Computed values

1. CrSi2-type tantalum digermanide, crystal structure from r2SCAN: LAK Sharvin conductance per unit area through the (0001) plane 0.383 ×10¹⁵ S/m², Sharvin conductance per unit area through the (10-10) plane 0.428 ×10¹⁵ S/m², Sharvin conductance per unit area through the (11-20) plane 0.445 ×10¹⁵ S/m², Sharvin conductance per unit area through the (10-11) plane 0.439 ×10¹⁵ S/m²
2. Ta in Im-3m, r2SCAN structure: HSE06 Sharvin conductance per unit area through the (001) plane 1.72 ×10¹⁵ S/m², Sharvin conductance per unit area through the (110) plane 1.65 ×10¹⁵ S/m², Sharvin conductance per unit area through the (111) plane 1.66 ×10¹⁵ S/m²
3. BaIr2B2 in I4/mmm, r2SCAN structure: r2SCAN+SOC Sharvin conductance per unit area through the (001) plane 0.190 ×10¹⁵ S/m², Sharvin conductance per unit area through the (100) plane 0.276 ×10¹⁵ S/m², Sharvin conductance per unit area through the (110) plane 0.301 ×10¹⁵ S/m², Sharvin conductance per unit area through the (101) plane 0.271 ×10¹⁵ S/m², Sharvin conductance per unit area through the (111) plane 0.296 ×10¹⁵ S/m²
4. B2 AuCd in Pm-3m, crystal structure from r2SCAN: HSE06 (remark: the lattice has imaginary phonons at 295 K in one or more functionals) Sharvin conductance per unit area through the (001) plane 0.809 ×10¹⁵ S/m², Sharvin conductance per unit area through the (110) plane 0.791 ×10¹⁵ S/m², Sharvin conductance per unit area through the (111) plane 0.827 ×10¹⁵ S/m²
5. cubic LiPt₇ in Fm-3m: r2SCAN (remark: not checked against measurements) Sharvin conductance per unit area through the (001) plane 1.39 ×10¹⁵ S/m², Sharvin conductance per unit area through the (110) plane 1.39 ×10¹⁵ S/m², Sharvin conductance per unit area through the (111) plane 1.31 ×10¹⁵ S/m², ⟨G/A⟩ in the ballistic limit, averaged over all plane normals 1.39 ×10¹⁵ S/m²
6. hexagonal La₅Pb₃P in P6₃/mcm, crystal structure from r2SCAN: PBEsol (remark: its Fermi surface is small, so slight doping could change this greatly) Sharvin conductance per unit area through the (0001) plane 0.0569 ×10¹⁵ S/m², Sharvin conductance per unit area through the (10-10) plane 0.0400 ×10¹⁵ S/m², Sharvin conductance per unit area through the (11-20) plane 0.0402 ×10¹⁵ S/m², Sharvin conductance per unit area through the (10-11) plane 0.0528 ×10¹⁵ S/m²
7. orthorhombic LuPtAl in Pnma, r2SCAN-optimized geometry with lattice parameters b < a < c: r2SCAN+SOC Sharvin conductance per unit area through the (001) plane 0.249 ×10¹⁵ S/m², Sharvin conductance per unit area through the (100) plane 0.382 ×10¹⁵ S/m², Sharvin conductance per unit area through the (010) plane 0.419 ×10¹⁵ S/m², Sharvin conductance per unit area through the (110) plane 0.417 ×10¹⁵ S/m², Sharvin conductance per unit area through the (101) plane 0.356 ×10¹⁵ S/m², Sharvin conductance per unit area through the (011) plane 0.386 ×10¹⁵ S/m²
8. orthorhombic NbRh in Pmma: HSE06 (remark: not checked against measurements; the lattice has imaginary phonons at 295 K in one or more functionals) Sharvin conductance per unit area through the (001) plane 0.872 ×10¹⁵ S/m², Sharvin conductance per unit area through the (100) plane 0.653 ×10¹⁵ S/m², Sharvin conductance per unit area through the (010) plane 0.948 ×10¹⁵ S/m², Sharvin conductance per unit area through the (110) plane 0.954 ×10¹⁵ S/m², Sharvin conductance per unit area through the (101) plane 0.859 ×10¹⁵ S/m², Sharvin conductance per unit area through the (011) plane 1.00 ×10¹⁵ S/m²
9. orthorhombic YSn₂ in Cmcm, DFT-r2SCAN optimised structure, c_0 < a_0 < b_0: HSE06 Sharvin conductance per unit area through the (001) plane 0.548 ×10¹⁵ S/m², Sharvin conductance per unit area through the (100) plane 0.451 ×10¹⁵ S/m², Sharvin conductance per unit area through the (010) plane 0.374 ×10¹⁵ S/m², Sharvin conductance per unit area through the (110) plane 0.448 ×10¹⁵ S/m², Sharvin conductance per unit area through the (101) plane 0.486 ×10¹⁵ S/m², Sharvin conductance per unit area through the (011) plane 0.548 ×10¹⁵ S/m²
10. orthorhombic CaPtGe in Pnma, r2SCAN-optimized geometry with lattice parameters b < a < c: PBEsol Sharvin conductance per unit area through the (111) plane 0.458 ×10¹⁵ S/m²
11. hexagonal TaCr₂ in P6₃/mmc, crystal structure from r2SCAN: r2SCAN Sharvin conductance per unit area through the (0001) plane 0.657 ×10¹⁵ S/m², Sharvin conductance per unit area through the (10-10) plane 0.504 ×10¹⁵ S/m², Sharvin conductance per unit area through the (11-20) plane 0.521 ×10¹⁵ S/m², Sharvin conductance per unit area through the (10-11) plane 0.541 ×10¹⁵ S/m²
12. orthorhombic ScIrGe in Pnma, r2SCAN-optimized geometry with lattice parameters b < a < c: LAK Sharvin conductance per unit area through the (001) plane 0.153 ×10¹⁵ S/m², Sharvin conductance per unit area through the (100) plane 0.116 ×10¹⁵ S/m², Sharvin conductance per unit area through the (010) plane 0.152 ×10¹⁵ S/m², Sharvin conductance per unit area through the (110) plane 0.142 ×10¹⁵ S/m², Sharvin conductance per unit area through the (101) plane 0.142 ×10¹⁵ S/m², Sharvin conductance per unit area through the (011) plane 0.162 ×10¹⁵ S/m²
13. LuRuB2 in Pnma, r2SCAN structure, axes b < a < c: HSE06 Sharvin conductance per unit area through the (001) plane 0.298 ×10¹⁵ S/m², Sharvin conductance per unit area through the (100) plane 0.283 ×10¹⁵ S/m², Sharvin conductance per unit area through the (010) plane 0.302 ×10¹⁵ S/m², Sharvin conductance per unit area through the (110) plane 0.287 ×10¹⁵ S/m², Sharvin conductance per unit area through the (101) plane 0.285 ×10¹⁵ S/m², Sharvin conductance per unit area through the (011) plane 0.301 ×10¹⁵ S/m²
14. orthorhombic WCoP in Pnma, r2SCAN-optimized geometry with lattice parameters b < a < c: r2SCAN Sharvin conductance per unit area through the (001) plane 0.347 ×10¹⁵ S/m², Sharvin conductance per unit area through the (100) plane 0.210 ×10¹⁵ S/m², Sharvin conductance per unit area through the (010) plane 0.448 ×10¹⁵ S/m², Sharvin conductance per unit area through the (110) plane 0.390 ×10¹⁵ S/m², Sharvin conductance per unit area through the (101) plane 0.297 ×10¹⁵ S/m², Sharvin conductance per unit area through the (011) plane 0.422 ×10¹⁵ S/m²
15. tetragonal Y₂BiO₂ in I4/mmm, crystal structure from r2SCAN: r2SCAN+SOC Sharvin conductance per unit area through the (001) plane 0.0216 ×10¹⁵ S/m², Sharvin conductance per unit area through the (100) plane 0.284 ×10¹⁵ S/m², Sharvin conductance per unit area through the (110) plane 0.349 ×10¹⁵ S/m², Sharvin conductance per unit area through the (101) plane 0.273 ×10¹⁵ S/m², Sharvin conductance per unit area through the (111) plane 0.342 ×10¹⁵ S/m²
16. tetragonal ZrCuSi₂ in P4/nmm, crystal structure from r2SCAN: r2SCAN+SOC Sharvin conductance per unit area through the (001) plane 0.370 ×10¹⁵ S/m², Sharvin conductance per unit area through the (100) plane 0.540 ×10¹⁵ S/m², Sharvin conductance per unit area through the (110) plane 0.496 ×10¹⁵ S/m², Sharvin conductance per unit area through the (101) plane 0.531 ×10¹⁵ S/m², Sharvin conductance per unit area through the (111) plane 0.497 ×10¹⁵ S/m²